{"formula": "α-cristobalite SiO2(101) with a single-silanol density of 4.9 nm⁻²", "case": "band of the bend of OH bonded to La and Si (mixed with the antisymmetric Si-O stretch of O bonded to La and two Si; the highest in wavenumber of 3 such; one mode per cell) at the reacting site after the step La-O-H* + HfCl4 → La-O-HfCl3* + HCl (earlier: LaCp3 binds at O-H and loses Cp as CpH, then H2O replaces the grafted group's Cp with OH, releasing CpH (twice)), 1.6 nm² cell", "xc": "r2SCAN+rVV10", "remark": "the product may have lower forms", "band composition (share of the assigned motion) [%]": 44}